According to optB88-vdW//rev-vdW-DF2, the reaction CH3C(CH3)NCCH3* → CH3C(CH3)N* + CH3C* on Al-terminated NiAl(100) (remark: the same calculation in rev-vdW-DF2 missed its lab check; a structure isn't fully relaxed) has an activation barrier from the adsorbed reactant of 0.72 eV.
At the optB88-vdW//rev-vdW-DF2 level, the reaction Cu(Me-amd)* → Cu* + Me-amd* on Al-terminated θ-CuAl2(001) (Me-amd: N,N'-dimethylacetamidinate) (remark: the same calculation in rev-vdW-DF2 missed its lab check; the saddle has no imaginary mode on a rigid slab) shows an activation barrier from the adsorbed reactant of 0.21 eV and an energy of the transition state relative to the gas-phase reactant of -4.27 eV.
At the r2SCAN+rVV10//rev-vdW-DF2 level, the reaction CH3CH2OH* → CH3CHOH* + H* on Mo(110) precovered with 1.1 PhMe per nm² (1.75 nm² cell) (remark: the same calculation in rev-vdW-DF2 missed its lab check on clean surfaces' barriers) shows an activation barrier from the adsorbed reactant of 0.70 eV and a reverse activation barrier from the separately adsorbed products of 1.30 eV.
At the r2SCAN+rVV10//rev-vdW-DF2 level, the elementary step AlBrCl* → AlBr* + Cl* on D0₂₃-type ZrAl3(110) with Al termination (remark: the same calculation in rev-vdW-DF2 missed its lab check) shows an activation barrier from the adsorbed reactant of 0.32 eV.
At the optB88-vdW//rev-vdW-DF2 level, the reaction Pt(cod)* → Pt* + cod* on Pt(111) (cod: 1,5-cyclooctadiene) (remark: the same calculation in rev-vdW-DF2 missed its lab check; a much lower path may exist; DFT didn't follow the whole path) shows an activation barrier from the adsorbed reactant of 2.24 eV.
According to rev-vdW-DF2, splitting of chemisorbed AlH2(CH2CHCH2) into adsorbed AlH(CH2CHCH2) and a hydrogen adatom on Al-terminated Ni2Al3(10-11) (remark: this method missed its lab check; the barrier may be too low, as DFT didn't follow the whole path) has an activation barrier from the adsorbed reactant of 0.57 eV and an energy of the transition state relative to the gas-phase reactant of -2.09 eV.
At the r2SCAN+rVV10//rev-vdW-DF2 level, the reaction Pt(CH3)2(CO)2* → Pt(CH3)(CO)2* + CH3* on Si-terminated PtSi(011) (axes b < a < c) precovered with 15.8 Si per nm² (surface cell area 1.58 nm²) (remark: the same calculation in rev-vdW-DF2 missed its lab check on clean surfaces' barriers; the surface itself rearranges; the barrier may be too high, as the path starts above the reactants' lowest state; the search may have missed a lower arrangement of the layer) shows an activation barrier from the adsorbed reactant of 0.66 eV.
At the r2SCAN+rVV10//rev-vdW-DF2 level, Ru(CH3CH(CH2)CH3)Cl(CO)3* → RuCl(CO)3* + CH3CH(CH2)CH3* on the Al/Ru-terminated RuAl(110) surface (remark: the same calculation in rev-vdW-DF2 missed its lab check; a ligand is bound by another atom than usual; only an estimate, as no saddle converged; the slab's lower magnetic state isn't used) shows an activation barrier from the adsorbed reactant of 1.81 eV.
According to r2SCAN+rVV10//rev-vdW-DF2, the reaction RuO4* → RuO3* + O* on Ru/Si-terminated CsCl-type RuSi(110) precovered with 12.3 O per nm² (0.97 nm² cell) (remark: the same calculation in rev-vdW-DF2 missed its lab check on clean surfaces' barriers; the surface itself rearranges; the layer rearranges into a higher form than its reference, and a lower one may exist; an adsorbed state may be short-lived; the layer has a lower arrangement that the search missed; the barrier may be too high, as the path starts above the reactants' lowest state; the search may have missed a lower arrangement of the layer; may include a further rebuilding of the surface; an earlier saddle may be higher) has an activation barrier from the adsorbed reactant of 0.86 eV.
At the RPBE//rev-vdW-DF2 level, breakdown of W(CH3)2(CH) already adsorbed on tungsten (110) into W(CH3)(CH)* and CH3* (remark: an earlier saddle may be higher) shows an activation barrier from the adsorbed reactant of 0.60 eV.
At the rev-vdW-DF2 level, the decomposition of AlCl3* to AlCl2* + Cl* over Al/Sc-terminated Al3Sc(111) in the presence of preadsorbed atomic bromine (7.7 atoms/nm²) (surface cell area 1.16 nm²) (remark: this method missed its lab check on clean surfaces' barriers; the saddle has no imaginary mode on a rigid slab) shows an activation barrier from the adsorbed reactant of 1.18 eV and an energy of the transition state relative to the gas-phase reactant of 0.57 eV.
According to r2SCAN+rVV10//rev-vdW-DF2, decomposition of surface-bound cyclo[CH(SiH)CHCHCHCH] to surface cyclopentadienyl and surface SiH on Mo5Si3(110) terminated by Si (remark: the same calculation in rev-vdW-DF2 missed its lab check) has an activation barrier from the adsorbed reactant of 1.00 eV.